{"compound": "TiMo5Ir2", "space_group": "P-4m2", "system": "+4.5% uniaxial strain along [100]", "method": "HSE06", "computed bandgap [eV]": 0.00}
{"compound": "Sc3RuIr2Al3", "space_group": "P-62m", "method": "r2SCAN", "volume [Å³/atom]": 16.7}
{"compound": "Ba6Ni5O15", "space_group": "R32", "method": "PBEsol+DMFT", "largest persistent d-electron local moment in the paramagnet [Bohr magnetons]": 1.923, "largest equal-time local magnetic moment of any d shell [Bohr magnetons]": 1.950}
{"compound": "Na4SnP2", "space_group": "R-3m", "method": "PBEsol", "density of states within about 0.2 eV of the Fermi energy [states/eV per atom]": 0.426}
{"compound": "Pd4In3Sn2", "space_group": "C2/m", "method": "PET-OMat-S (machine-learned potential)", "ΔEf [eV/atom]": -0.39}
{"compound": "Ba3NiRu2Ir3As6", "space_group": "F222", "system": "+2.4% biaxial strain in the (100) plane", "method": "PBEsol", "computed bandgap [eV]": 0.00}
{"compound": "InF", "system": "free-standing 2D crystal", "method": "PBEsol", "CBM depth below vacuum [eV]": 3.01}
{"compound": "RuCu2O2F4", "space_group": "C2/m", "method": "HSE06", "strong-absorption onset (α = 10 μm⁻¹) [eV]": 1.526, "reflectance at 589 nm [%]": 51.50, "index of refraction at 589 nm": 3.353, "k (589 nm)": 2.951, "index of refraction at 193 nm": 1.432, "k (193 nm)": 0.388}
{"compound": "La2Ir3GaSi4", "space_group": "P-4m2", "system": "at 3 GPa", "method": "v2-sregTM", "density of states within about 0.2 eV of the Fermi energy [states/eV per atom]": 0.630}
{"compound": "Sc4CdCu2Zn", "space_group": "R-3m", "system": "+1.5% biaxial strain in the (0001) plane", "method": "BEEF-vdW", "density of states within about 0.2 eV of the Fermi energy [states/eV per atom]": 0.968}
{"compound": "LuScSi2", "space_group": "Amm2", "method": "r²SCAN+D3(BJ)", "ΔEf [eV/atom]": -0.91}
{"compound": "dry ice (CO2)", "method": "SevenNet-l3i5 (machine-learned potential)", "remark": "doubtful: it includes the strain energy of another functional's geometry", "ΔEf [eV/atom]": -1.30}
{"compound": "NiGa2S4", "space_group": "C2/m", "system": "-1.5% biaxial strain in the (001) plane", "method": "r²SCAN+D3(BJ)", "net spin moment [μ_B/atom]": 0.00}
{"compound": "Ca2ScBiO6", "space_group": "Fm-3m", "method": "HSE06", "ΔEf [eV/atom]": -2.36}
{"compound": "Rb2PdH6", "space_group": "Fm-3m", "system": "+0.5% biaxial strain in the (001) plane", "method": "PET-OMat-S+D3(BJ) (machine-learned potential)", "volume [Å³/atom]": 16.6}
{"compound": "NbCr2Se5S", "space_group": "Cm", "system": "-0.5% uniaxial strain along [010]", "method": "HSE06", "remark": "doubtful: the run may have ended in a false, metastable or unconverged electronic or spin state", "maximum spin magnetic moment on a single atom [Bohr magnetons]": 3.023}
{"compound": "TiWCo5IrAl4", "space_group": "Pmmm", "method": "PBEsol", "net spin moment [μ_B/atom]": 0.25}
{"compound": "Cs2TlRhF6", "space_group": "Fm-3m", "method": "DD-r²SCANH", "computed smallest direct gap [eV]": 6.444, "median optical transition energy E_med [eV]": 15.08}
{"compound": "CrTeBr", "space_group": "C2/m", "method": "LDA", "maximum spin magnetic moment on a single atom [Bohr magnetons]": 3.042}
{"compound": "Hg2Zn2STe3", "space_group": "Pmmm", "method": "r2SCAN", "ΔEf [eV/atom]": -0.11}
{"compound": "BaTa4C6", "space_group": "P4/mmm", "system": "+2% uniaxial strain along [110], other dimensions held", "method": "SG4", "density of states within about 0.4 eV of the Fermi energy [states/eV per atom]": 0.555, "elastic strain energy [meV per atom]": 4.335, "longitudinal stress in uniaxial tension (+) or compression (−) [GPa]": 4.848}
{"compound": "Hf4ZrN4", "space_group": "I4/m", "method": "optB88-vdW", "computed bandgap [eV]": 0.00}
{"compound": "MnFe5PtCo", "space_group": "Amm2", "method": "MACE-MPA-0 (machine-learned potential)", "isotropic shear modulus μ (Hill approximation) [GPa]": 68.15, "Young's modulus (Voigt–Reuss–Hill average) [GPa]": 181.3, "Poisson's ratio from the Hill-averaged bulk and shear moduli": 0.331, "vL (polycrystal) [km/s]": 5.257, "polycrystalline shear wave velocity [km/s]": 2.645, "θD^el [K]": 380.2}
{"compound": "ordered Cd0.25Hg0.5Zn0.25Te", "space_group": "I-4", "system": "+1.6% biaxial strain in the (001) plane", "method": "HSE06", "out-of-plane strain normal to (001) [%]": -2.005}